DFT results

GGA-PBEsol predicts that the (010) surface plane of orthorhombic Ni6GaAl5 (Cmmm) (18.3 Å film) has a workfunction of 4.8 eV. HSE gives the (001) surface of Ti5VRh6 (Immm) (6.0 Å film) a workfunction of 4.4 eV. GGA-PBEsol predicts that the (001) surface of V3Ru (Cmcm) (10.4 Å film) has a workfunction of 4.7 eV. N12 gives the (110) surface of YPdNiIn (F-43m) (7.0 Å film) a workfunction of 3.3 eV. r²SCAN predicts that the (100) surface plane of orthorhombic Ni3B (trinickel boride) (Cmcm) (4.1 Å film) has a workfunction of 4.8 eV. HSE12s gives the (110) surface plane of tetragonal LaScZn2 (P4/mmm) (7.3 Å film) a workfunction of 3.4 eV. r²SCAN gives the (11-20) surface of Hf4GePN2 (P-6m2) (6.6 Å film) a workfunction of 3.8 eV. DFT-LDA gives the (010) surface of IrIn (C2/m) (4.4 Å film) a workfunction of 4.8 eV. r²SCAN predicts that the (100) surface plane of tetragonal ScAg8 (I4/mmm) (8.6 Å film) has a workfunction of 4.3 eV. HSE gives the (001) surface plane of orthorhombic FeCo3Ge (Cmcm) (7.9 Å film) (remark: doubtful) a workfunction of 4.6 eV. r²SCAN gives the (11-20) surface plane of hexagonal TaNiCu (P-6m2) (6.2 Å film) a workfunction of 4.8 eV. GGA-PBEsol predicts that the (100) surface of CaIr2GaSi (P4/nmm) (6.2 Å film) has a workfunction of 4.3 eV. GGA-PBEsol gives the (10-10) surface plane of hexagonal Zr6GeBi2 (P-62m) (6.6 Å film) a workfunction of 3.8 eV. GGA-PBEsol gives the (110) surface plane of tetragonal Ti5Pd3 (P4/mmm) (8.2 Å film) a workfunction of 4.1 eV. HSE gives the (110) surface plane of tetragonal ordered Hf0.5Zr2.5Ru2 (P4/mmm) (6.9 Å film) a workfunction of 4.2 eV. HSE predicts that the (001) surface plane of tetragonal MgY2S3 (I4/mmm) (8.2 Å film) has a workfunction of 1.9 eV. BEEF-vdW gives the (001) surface plane of tetragonal MgFe4Sn6 (I-42m) (9.5 Å film) a workfunction of 4.6 eV. r²SCAN gives a (001) film of BaRhIn2 (about 8 Å thick, with Ga for the outermost In) a workfunction of 3.6 eV. rVV10 gives the (0001) surface plane of hexagonal CoAl3 (P6_3/mmc) (15.0 Å film) a workfunction of 3.8 eV. DFT-LDA gives the (111) surface plane of cubic Rh3Ga (Pm-3m) (13.1 Å film) a workfunction of 5.3 eV. v2-sregTM predicts that the (100) surface of BaMgZnGa2 (I-4m2) (6.8 Å film) has a workfunction of 3.2 eV. DFT-LDA predicts that the (001) surface plane of monoclinic ordered Zr0.5Ti0.5Sb (P2_1) (11.0 Å film) has a workfunction of 4.1 eV. r²SCAN predicts that a (101)-cut slab of Mg4GaSn (about 11 Å thick ({111} on the underlying cubic axes), with Li for the outermost Mg) has a workfunction of 3.6 eV. r²SCAN predicts that the (101) surface of FeCu2Al4 (I4/mmm) (11.5 Å film) has a workfunction of 4.5 eV. DFT-LDA gives a 2D sheet of rhombohedral Sc2PTe2 (R-3m) (1 layer) (remark: doubtful) a workfunction of 5.7 eV. GGA-PBEsol predicts that the (100) surface plane of tetragonal MoCr3Rh4 (I4/mmm) (3.7 Å film) (remark: not the ground state) has a workfunction of 4.8 eV. HSE gives the (11-20) surface plane of rhombohedral Cr2GaN (R3m) (8.5 Å film) (remark: doubtful) a workfunction of 4.1 eV. HSE gives the (0001) surface plane of hexagonal Mn3Co (P6_3/mmc) (3.9 Å film) a workfunction of 5.1 eV. GGA-PBEsol gives the (11-20) surface plane of rhombohedral Ru2Rh2Co3 (R3m) (6.5 Å film) a workfunction of 4.5 eV. DFT-LDA gives a 2D sheet of monoclinic ordered TiS0.5Te1.5 (Pm) (1 layer) a workfunction of 5.2 eV. DFT-LDA gives the (010) surface plane of monoclinic ordered CaGa1.5Al0.5 (Cm) (9.0 Å film) a workfunction of 3.9 eV. r²SCAN gives a (010)-cut slab of TiNiCu2 (about 8 Å thick (on the ordered crystal's own axes)) a workfunction of 4.1 eV.